## Li2TaNbO6 [R-3, no. 148]
DFT-LDA results
remark: doubtful: it includes the strain energy of another functional's geometry
energy of mixing from LiNbO3 and LiTaO3 in the R-3c structure: -2.588 meV/atom